[HISS] V_O defect in the interface region of HfO2 on Ge(001), 0.4 Å into the amorphous HfO2 from interface 1, the upper (001) face of Ge against HfO2, at a site bonded to 2 Ge + 1 Hf (remark: one site in one model; one charge is only metastable; the same calculation in HSE06 missed its lab check): E(0/-2) − EV, with EV of Ge = 1.17 eV